Compound & Space group & Functional & Calculated band gap [eV] \\
\hline
MgHgS2 & R3m & HSE06@PBE & 1.71 \\